Simulation summary

1. As dangling bond backed by one As atom, one Ga atom and one In atom near the Al2O3 interface with the As-terminated (001) face of In0.5Ga0.5As, 1.4 Å into the In0.5Ga0.5As from interface 2, the lower As-terminated (001) face of In0.5Ga0.5As against Al2O3, total charge 0, reaction: As-H + HF → As-F + H2: HSE06 (remark: one path at one site in one model; an end point may not be fully relaxed; not checked against measurements) reaction energy at infinite separation of reactants and products 0.46 eV
2. Si dangling bond bonded to two Si atoms and one Ge atom near the SiO2/strained Si0.5Ge0.5(001) interface, Si0.5Ge0.5 at the in-plane lattice constant of Si, 0.8 Å into the Si0.5Ge0.5 from interface 2, total charge 0, reaction: Si• + HF → Si-F + H: LC-ωPBE (remark: one path at one site in one model; the bonds that change differ from those named; not checked against measurements) reaction energy at infinite separation of reactants and products 0.26 eV